formula & symmetry & system & functional & remark & mean transverse strain [%] \\
\hline
α-MgH2 & No. 136 & ε_[110] = +0.5%, uniaxial & DFT-PBEsol & doubtful & -0.042 \\
AlB2-type VB2 & - & ε_[11-20] = +0.75%, uniaxial & DFT-PBEsol & - & -0.134 \\
2H-SiC & No. 186 & ε_[0001] = -1.2%, uniaxial & DFT-PBEsol & - & 0.117 \\
AlB2-type MgB2 & P6/mmm & +1.6% uniaxial strain along [0001] & DFT-PBEsol & - & -0.130 \\